First-principles data

GaPtY$_{2}$ (P4/mmm, no. 123) was studied in r2SCAN meta-GGA, where its interband ε2 (0.5 eV) equals 47, its interband ε2 (0.75 eV) equals 54, its interband ε2 (1 eV) equals 47, its interband ε2 (1.25 eV) equals 31, its interband ε2 (1.5 eV) equals 28 and its interband ε2 (2 eV) equals 14. Ag$_{4}$Y$_{3}$Zn$_{2}$ (C2/m, no. 12) was studied in r2SCAN meta-GGA, where its interband ε2 (0.5 eV) equals 104, its interband ε2 (0.75 eV) equals 60, its interband ε2 (1 eV) equals 39, its interband ε2 (1.25 eV) equals 23, its interband ε2 (1.5 eV) equals 18 and its interband ε2 (2 eV) equals 9.8. Within r2SCAN meta-GGA, PdPtRhSn (Pmmm, no. 47) is found to have an interband ε2 (3 eV) of 19 and an interband ε2 (5 eV) of 7.0. La2Mg3Zn2 (C2/m) was studied in r2SCAN meta-GGA, where its interband ε2 (3 eV) equals 7.8 and its interband ε2 (5 eV) equals 4.6. Within r2SCAN meta-GGA, MgNi$_{3}$Si$_{6}$ (R$\bar{3}$m, no. 166) is found to have an interband ε2 (0.5 eV) of 20, an interband ε2 (0.75 eV) of 11, an interband ε2 (1 eV) of 14, an interband ε2 (1.25 eV) of 16, an interband ε2 (1.5 eV) of 11 and an interband ε2 (2 eV) of 15. BaLaN$_{4}$ (C2, no. 5) was studied in r2SCAN meta-GGA, where its interband ε2 (0.5 eV) equals 30, its interband ε2 (0.75 eV) equals 16, its interband ε2 (1 eV) equals 5.6, its interband ε2 (1.25 eV) equals 2.9, its interband ε2 (1.5 eV) equals 1.4 and its interband ε2 (2 eV) equals 0.77. Within r2SCAN meta-GGA, BaMgAu4Zn2 (R-3m) is found to have an interband ε2 (3 eV) of 6.9 and an interband ε2 (5 eV) of 4.3. CaPd12Bi3 (P4/mmm) was studied in r2SCAN meta-GGA, where its interband ε2 (0.5 eV) equals 68, its interband ε2 (0.75 eV) equals 61, its interband ε2 (1 eV) equals 40, its interband ε2 (1.25 eV) equals 31, its interband ε2 (1.5 eV) equals 30 and its interband ε2 (2 eV) equals 34. Within r2SCAN meta-GGA, La2Pt4GaAs3 (P-4m2) is found to have an interband ε2 (3 eV) of 11 and an interband ε2 (5 eV) of 8.4. Within r2SCAN+rVV10, hafnium triiodide (P6$_{3}$/mcm, no. 193) is found to have an interband ε2 (0.5 eV) of 0.82, an interband ε2 (0.75 eV) of 0.86, an interband ε2 (1 eV) of 0.42, an interband ε2 (1.25 eV) of 0.25, an interband ε2 (1.5 eV) of 0.16 and an interband ε2 (2 eV) of 0.08. Hf$_{2}$InNSc (P4/mmm, no. 123) was studied in r2SCAN meta-GGA, where its interband ε2 (0.5 eV) equals 20, its interband ε2 (0.75 eV) equals 23, its interband ε2 (1 eV) equals 21, its interband ε2 (1.25 eV) equals 17, its interband ε2 (1.5 eV) equals 14 and its interband ε2 (2 eV) equals 14. CaLa$_{2}$Te$_{3}$ (Immm, no. 71) was studied in r2SCAN+rVV10, where its interband ε2 (0.5 eV) equals 30, its interband ε2 (0.75 eV) equals 8.8, its interband ε2 (1 eV) equals 2.9, its interband ε2 (1.25 eV) equals 2.1, its interband ε2 (1.5 eV) equals 2.3 and its interband ε2 (2 eV) equals 3.0. Within r2SCAN meta-GGA, Al$_{3}$Au$_{8}$In$_{2}$ (Cmmm, no. 65) is found to have an interband ε2 (3 eV) of 5.4 and an interband ε2 (5 eV) of 3.1. Ir$_{2}$Mg$_{2}$PdZn$_{5}$ (P4/mbm, no. 127) was studied in r2SCAN meta-GGA, where its interband ε2 (3 eV) equals 10 and its interband ε2 (5 eV) equals 8.2. Ca$_{3}$Ge$_{8}$Ir$_{3}$ (C2/m, no. 12) was studied in r2SCAN meta-GGA, where its interband ε2 (3 eV) equals 16 and its interband ε2 (5 eV) equals 10. Within r2SCAN meta-GGA, CaGePd (Pnma, no. 62) is found to have an interband ε2 (3 eV) of 11 and an interband ε2 (5 eV) of 7.0.